Calculations on tetragonal CrVMoNbC₂ (P4mm) with PBEsol yield a B0 of 278 GPa.
Calculations on orthorhombic GaLiSSe (I2₁2₁2₁) (-2% biaxial strain in the (010) plane) with HSE06 (remark: without LO-TO splitting) yield an ω_max(Γ) of 371 cm-1.